First-principles data

NH3* → NH2* + H* on Rh(111) already carrying 3.0 × 10¹⁴ CH2CHCH2/cm², surface cell area 1.01 nm²
functional: harmonic transition-state theory on rev-vdW-DF2
remark: this method missed its lab check on clean surfaces' barriers
log10 of the forward rate constant in s⁻¹ (200 °C): 3.5
log10 of the forward rate constant in s⁻¹ (300 °C): 5.3
log10 of the forward rate constant in s⁻¹ (400 °C): 6.6
log10 of the backward rate constant in s⁻¹ (300 °C, per site at unit coverages): 4.1
log10 of the reaction probability per collision from the gas (300 °C, if the layer doesn't block it): -5.1

decomposition of adsorbed cyclo[C(CH2CH3)(SiI2)CHCHCHCH] to adsorbed cyclo[C(CH2CH3)(SiI)CHCHCHCH] and adsorbed I on Si-terminated IrSi(011) (cell axes b < a < c)
functional: harmonic transition-state theory on RPBE//rev-vdW-DF2
log10 of the forward rate constant in s⁻¹ (200 °C): 11.5
log10 of the forward rate constant in s⁻¹ (300 °C): 11.7
log10 of the forward rate constant in s⁻¹ (400 °C): 11.8
log10 of the backward rate constant in s⁻¹ (300 °C, per site at unit coverages): 8.3

the reaction CH3CH2CH2C* → CH3CH2CHC* + H* on Ni(111)
functional: harmonic transition-state theory on r2SCAN+rVV10//rev-vdW-DF2
remark: the same calculation in rev-vdW-DF2 missed its lab check on barriers
log10 of the forward rate constant in s⁻¹ (200 °C): 6.9
log10 of the forward rate constant in s⁻¹ (300 °C): 8.0
log10 of the forward rate constant in s⁻¹ (400 °C): 8.7
log10 of the backward rate constant in s⁻¹ (300 °C, per site at unit coverages): 6.8

SiH3F* → SiH2F* + H* on the Si-terminated (10-11) surface of hexagonal MoSi2
functional: harmonic transition-state theory on RPBE//rev-vdW-DF2
remark: the saddle is mainly another motion than the bond's breaking; the reactant is unbound in this method, so this means little
log10 of the forward rate constant in s⁻¹ (200 °C): 8.4
log10 of the forward rate constant in s⁻¹ (300 °C): 9.0
log10 of the forward rate constant in s⁻¹ (400 °C): 9.4